DFT results

Within r2SCAN, ZnSn2 [Fm-3m] is found to have a DOS at the Fermi level (SOC included) of 0.31 per eV per atom.

Within r2SCAN, HfTiC [P3m1] is found to have a DOS at the Fermi level (SOC included) of 0.62 per eV per atom and a cohesive energy with SOC of 6.78 eV per atom.

Within r2SCAN, Zr2PdPtCu2Al2 [P-4m2] is found to have a DOS at the Fermi level (SOC included) of 0.38 per eV per atom.

Within r2SCAN, Fe5Pd2Pt5 [C2/m] is found to have a DOS at the Fermi level (SOC included) of 0.59 per eV per atom.

Within r2SCAN, MgCuBi [P63mc] is found to have a DOS at the Fermi level (SOC included) of 0.18 per eV per atom.

Within r2SCAN, YIrC2 [Amm2] is found to have a DOS at the Fermi level (SOC included) of 0.23 per eV per atom and a cohesive energy with SOC of 6.80 eV per atom.

Ni12ZnSb3 [P4/mmm] was studied in r2SCAN, where its DOS at the Fermi level (SOC included) equals 0.63 per eV per atom.

Lu3PtAl3Si2 [P-62m] was studied in r2SCAN, where its DOS at the Fermi level (SOC included) equals 0.36 per eV per atom and its cohesive energy with SOC equals 5.12 eV per atom.

Within r2SCAN, Hf3FeCo8 [R3m] is found to have a DOS at the Fermi level (SOC included) of 0.67 per eV per atom and a cohesive energy with SOC of 5.20 eV per atom.

Sr2Au4In2Ga [I4/mmm] was studied in r2SCAN, where its DOS at the Fermi level (SOC included) equals 0.34 per eV per atom.

Within r2SCAN, Hf2Zr4Ti [C2/m] is found to have a DOS at the Fermi level (SOC included) of 1.37 per eV per atom and a cohesive energy with SOC of 5.49 eV per atom.

Mg3HfCo8 [R3m] was studied in r2SCAN, where its DOS at the Fermi level (SOC included) equals 0.82 per eV per atom and its cohesive energy with SOC equals 4.09 eV per atom.

Hf2ZrO [Cc] was studied in r2SCAN, where its DOS at the Fermi level (SOC included) equals 0.27 per eV per atom and its cohesive energy with SOC equals 6.60 eV per atom.

RaAgO2 [P4/mmm] was studied in r2SCAN, where its DOS at the Fermi level (SOC included) equals 0.16 per eV per atom.

Rh6Sn4B [P63/mmc] was studied in r2SCAN, where its DOS at the Fermi level (SOC included) equals 0.22 per eV per atom.

Within r2SCAN+rVV10, Y5Bi2Sb2 [Cmce] is found to have a DOS at the Fermi level (SOC included) of 0.49 per eV per atom.

Within r2SCAN, V2Ru5Ir [Amm2] is found to have a DOS at the Fermi level (SOC included) of 1.07 per eV per atom and a cohesive energy with SOC of 5.98 eV per atom.

Within r2SCAN, Ba2Sr3Au4 [P21/c] is found to have a DOS at the Fermi level (SOC included) of 0.58 per eV per atom.

Ca2RuPdSn4 [Amm2] was studied in r2SCAN, where its DOS at the Fermi level (SOC included) equals 0.39 per eV per atom.

PtSnSi [R-3m] was studied in r2SCAN, where its DOS at the Fermi level (SOC included) equals 0.35 per eV per atom.

Within r2SCAN+rVV10, C32H16CuF12N8Sb2 [P-1] is found to have a DOS at the Fermi level (SOC included) of 0.11 per eV per atom.

Pt7Al2Sn [I4/mmm] was studied in r2SCAN, where its DOS at the Fermi level (SOC included) equals 0.35 per eV per atom.

AuSiTe [Pnma] was studied in r2SCAN+rVV10, where its DOS at the Fermi level (SOC included) equals 0.21 per eV per atom.

CaPb2IrO6 [P21/c] was studied in r2SCAN, where its DOS at the Fermi level (SOC included) equals 0.07 per eV per atom.